crystal; system; functional; remark; result
a-InGaO (In:Ga = 3:1); O atom (bonded to 3 In and 1 Ga at 1.83 to 2.38 Å), pristine, quenched model 2; LAK on r²SCAN geometries; "such values missed their lab check; a learned potential made the glass"; quadrupole coupling C_Q of ¹⁷O -2.40 MHz
am-InGaZnO4; "O atom (bonded to 3 Ga; 3.52 Å from the defect) at an O vacancy holding one H (charge -1; as H on metal; the missing O was bonded to 2 Ga and 1 Zn; nearest metals Zn at 1.6 Å, Ga at 1.8 Å, Ga at 1.9 Å, Zn at 3.2 Å and In at 3.3 Å)"; LAK on r²SCAN geometries; "such values missed their lab check; a learned potential made the glass; it may ionize in a larger cell; metals trap two of the electrons, and in HSE06 such forms are almost never as stable as charge +1"; quadrupole coupling C_Q of ¹⁷O 5.31 MHz
amorphous multicomponent oxide with In, Ga and Zn cations in a mole ratio of 4:1:1; O atom (bonded to 2 In and 1 Ga at 1.85 to 2.25 Å), pristine, quenched model 3; r2SCAN; "such values missed their lab check; a learned potential made the glass"; "quadrupole coupling C_Q of ¹⁷O 5.62 MHz; field-gradient asymmetry η 0.42"
amorphous multicomponent oxide with In, Ga and Zn cations in a mole ratio of 2:1:1; O atom (bonded to 3 In at 2.04 to 2.10 Å), pristine, quenched model 4; LAK on r²SCAN geometries; "such values missed their lab check; a learned potential made the glass"; quadrupole coupling C_Q of ¹⁷O 3.95 MHz
a-InGaO (In:Ga = 1:1); "O atom (bonded to 2 In and 1 Ga; 2.78 Å from the defect) at an O vacancy holding one H (charge -1; as H on metal; the missing O was bonded to 2 In and 1 Ga; nearest metals Ga at 1.7 Å, In at 2.3 Å, In at 2.4 Å, Ga at 3.1 Å and In at 3.2 Å)"; HSE06 on r²SCAN geometries; "such values missed their lab check; a learned potential made the glass; metals trap two of the electrons, and in HSE06 such forms are almost never as stable as charge +1"; quadrupole coupling C_Q of ¹⁷O -5.67 MHz
amorphous multicomponent oxide with In, Ga and Zn cations in a mole ratio of 2:1:2; "O atom (bonded to 1 In, 1 Ga and 2 Zn; 3.57 Å from the defect) at interstitial H (charge +1; as a hydroxyl; nearest metals Ga at 2.4 Å, In at 2.4 Å, In at 2.7 Å, Zn at 2.8 Å and Zn at 3.0 Å)"; LAK on r²SCAN geometries; "such values missed their lab check; a learned potential made the glass"; quadrupole coupling C_Q of ¹⁷O -1.46 MHz
am-Ga2O3; "O atom (bonded to 3 Ga; 3.75 Å from the defect) at interstitial H (charge -1; as H on metal; nearest metals Ga at 1.5 Å, Ga at 2.9 Å, Ga at 2.9 Å, Ga at 3.0 Å and Ga at 3.0 Å)"; r2SCAN; "such values missed their lab check; a learned potential made the glass; usually not the lowest form at this charge; includes a lasting rearrangement of the glass"; "quadrupole coupling C_Q of ¹⁷O 5.80 MHz; field-gradient asymmetry η 0.30"
amorphous multicomponent oxide with In, Ga and Zn cations in a mole ratio of 5:1:6; "O atom (bonded to 1 In and 3 Zn; 3.86 Å from the defect) at interstitial H (charge +1; as a hydroxyl; nearest metals In at 2.5 Å, In at 2.7 Å, In at 2.7 Å, Zn at 2.8 Å and Zn at 3.0 Å)"; HSE06 on r²SCAN geometries; "such values missed their lab check; a learned potential made the glass"; quadrupole coupling C_Q of ¹⁷O 3.05 MHz
a-GaZnO (Ga:Zn = 1:2); "O atom (bonded to 1 Ga and 3 Zn; 2.68 Å from the defect) at an O vacancy (charge 0; the missing O was bonded to 1 Ga and 2 Zn; nearest metals Zn at 1.4 Å, Ga at 1.5 Å, Zn at 2.2 Å, Ga at 3.2 Å and Ga at 3.5 Å)"; HSE06 on r²SCAN geometries; "such values missed their lab check; a learned potential made the glass"; quadrupole coupling C_Q of ¹⁷O 2.49 MHz
amorphous multicomponent oxide with In, Ga and Zn cations in a mole ratio of 2:2:1; "O atom (bonded to 3 In and 1 Ga; 3.63 Å from the defect) at interstitial H (charge -1; as a hydroxyl; nearest metals Zn at 2.5 Å, In at 2.7 Å, In at 2.8 Å, Ga at 2.9 Å and Zn at 2.9 Å)"; LAK on r²SCAN geometries; "such values missed their lab check; a learned potential made the glass; it may ionize in a larger cell; metals trap two of the electrons, and in HSE06 such forms are almost never as stable as charge +1; includes a lasting rearrangement of the glass"; quadrupole coupling C_Q of ¹⁷O -2.67 MHz
amorphous multicomponent oxide with In, Ga and Zn cations in a mole ratio of 4:2:3; "O atom (bonded to 1 In, 1 Ga and 2 Zn; 3.84 Å from the defect) at interstitial H (charge +1; as a hydroxyl; nearest metals Zn at 2.5 Å, In at 2.6 Å, Ga at 2.6 Å, In at 3.3 Å and Ga at 3.4 Å)"; LAK on r²SCAN geometries; "such values missed their lab check; a learned potential made the glass; includes a lasting rearrangement of the glass"; quadrupole coupling C_Q of ¹⁷O 1.27 MHz
amorphous In-Ga oxide (In:Ga = 1:2); "O atom (bonded to 3 Ga; 3.03 Å from the defect) at an O vacancy (charge 0; the missing O was bonded to 2 In and 2 Ga; nearest metals Ga at 1.8 Å, In at 1.8 Å, Ga at 2.2 Å, In at 2.8 Å and Ga at 3.5 Å)"; LAK on r²SCAN geometries; "such values missed their lab check; a learned potential made the glass; includes a lasting rearrangement of the glass; the sign means little, as η is near 1"; quadrupole coupling C_Q of ¹⁷O 5.14 MHz
amorphous In-Ga-Zn oxide (In:Ga:Zn = 1:3:6); O atom (bonded to 1 Ga and 2 Zn at 1.83 to 1.96 Å), defect-free, quenched sample 2; HSE06 on r²SCAN geometries; "such values missed their lab check; a learned potential made the glass"; quadrupole coupling C_Q of ¹⁷O 3.79 MHz
amorphous multicomponent oxide with In, Ga and Zn cations in a mole ratio of 1:2:1; "O atom (bonded to 2 Ga and 1 Zn; 2.94 Å from the defect) at an O vacancy holding one H (charge +1; as H on metal; the missing O was bonded to 3 Ga; nearest metals Ga at 1.7 Å, Ga at 2.7 Å, Zn at 3.2 Å, Ga at 3.3 Å and Zn at 3.5 Å)"; HSE06 on r²SCAN geometries; "such values missed their lab check; a learned potential made the glass"; quadrupole coupling C_Q of ¹⁷O -5.38 MHz
a-InZnO (In:Zn = 1:2); "O atom (bonded to 3 In; to 3 In and 1 Zn without the defect; 3.13 Å from the defect) at interstitial H (charge +1; as a hydroxyl; nearest metals Zn at 2.4 Å, Zn at 2.6 Å, Zn at 2.6 Å, In at 2.7 Å and Zn at 2.8 Å)"; LAK on r²SCAN geometries; "such values missed their lab check; a learned potential made the glass"; quadrupole coupling C_Q of ¹⁷O 3.33 MHz
amorphous multicomponent oxide with In, Ga and Zn cations in a mole ratio of 2:1:3; "O atom (bonded to 3 In and 2 Zn; 3.70 Å from the defect) at interstitial H (charge -1; as a hydroxyl; nearest metals Zn at 2.5 Å, Zn at 2.6 Å, In at 2.7 Å, In at 2.9 Å and Zn at 2.9 Å)"; HSE06 on r²SCAN geometries; "such values missed their lab check; a learned potential made the glass; it may ionize in a larger cell; metals trap two of the electrons, and in HSE06 such forms are almost never as stable as charge +1"; quadrupole coupling C_Q of ¹⁷O 1.22 MHz
amorphous multicomponent oxide with In, Ga and Zn cations in a mole ratio of 1:1:4; O atom (bonded to 2 Ga and 2 Zn at 1.87 to 2.25 Å), pristine, quenched model 2; r2SCAN; "such values missed their lab check; a learned potential made the glass"; "quadrupole coupling C_Q of ¹⁷O 3.96 MHz; field-gradient asymmetry η 0.15"
amorphous multicomponent oxide with In, Ga and Zn cations in a mole ratio of 3:1:2; O atom (bonded to 1 In and 2 Ga at 1.89 to 2.13 Å), pristine, quenched model 2; r2SCAN; "such values missed their lab check; a learned potential made the glass"; "quadrupole coupling C_Q of ¹⁷O 4.23 MHz; field-gradient asymmetry η 0.55"
amorphous multicomponent oxide with In, Ga and Zn cations in a mole ratio of 1:1:2; "O atom (bonded to 1 In, 1 Ga and 2 Zn; 3.18 Å from the defect) at an O vacancy holding one H (charge -1; as H on metal; the missing O was bonded to 1 Ga and 2 Zn; nearest metals Ga at 1.8 Å, Zn at 2.0 Å, Zn at 2.6 Å, Zn at 3.2 Å and Zn at 3.7 Å)"; LAK on r²SCAN geometries; "such values missed their lab check; a learned potential made the glass; it may ionize in a larger cell; metals trap two of the electrons, and in HSE06 such forms are almost never as stable as charge +1; includes a lasting rearrangement of the glass"; quadrupole coupling C_Q of ¹⁷O 3.41 MHz
a-GaZnO (Ga:Zn = 2:1); "O atom (bonded to 2 Ga and 1 Zn; 3.00 Å from the defect) at interstitial H (charge +1; as a hydroxyl; nearest metals Ga at 2.2 Å, Ga at 2.3 Å, Ga at 2.6 Å, Ga at 2.8 Å and Ga at 3.4 Å)"; r2SCAN; "such values missed their lab check; a learned potential made the glass"; "quadrupole coupling C_Q of ¹⁷O 5.42 MHz; field-gradient asymmetry η 0.69"
amorphous multicomponent oxide with In, Ga and Zn cations in a mole ratio of 3:1:1; "O atom (bonded to 3 In and 1 Zn; 3.28 Å from the defect) at an O vacancy holding one H (charge +1; as H on metal; the missing O was bonded to 3 In; nearest metals In at 2.0 Å, In at 2.1 Å, In at 2.2 Å, In at 3.2 Å and Ga at 3.6 Å)"; HSE06 on r²SCAN geometries; "such values missed their lab check; a learned potential made the glass"; quadrupole coupling C_Q of ¹⁷O 3.69 MHz
amorphous multicomponent oxide with In, Ga and Zn cations in a mole ratio of 2:3:1; O atom (bonded to 2 In and 1 Ga at 1.81 to 2.16 Å), pristine, quenched model 2; LAK on r²SCAN geometries; "such values missed their lab check; a learned potential made the glass"; quadrupole coupling C_Q of ¹⁷O 3.80 MHz
amorphous multicomponent oxide with In, Ga and Zn cations in a mole ratio of 5:1:3; "O atom (bonded to 2 In and 2 Zn; 3.82 Å from the defect) at an O vacancy (charge +2; the missing O was bonded to 1 Ga and 2 Zn; nearest metals Zn at 2.4 Å, Zn at 2.5 Å, Ga at 2.7 Å, In at 2.9 Å and Ga at 3.4 Å)"; r2SCAN; "such values missed their lab check; a learned potential made the glass; the sign means little, as η is near 1"; "quadrupole coupling C_Q of ¹⁷O -3.25 MHz; field-gradient asymmetry η 0.95"
a-InZnO (In:Zn = 1:5); "O atom (bonded to 4 Zn; 2.62 Å from the defect) at an O vacancy (charge +2; the missing O was bonded to 4 Zn; nearest metals Zn at 1.7 Å, Zn at 2.1 Å, Zn at 2.9 Å, Zn at 2.9 Å and Zn at 3.0 Å)"; HSE06 on r²SCAN geometries; "such values missed their lab check; a learned potential made the glass"; quadrupole coupling C_Q of ¹⁷O -1.83 MHz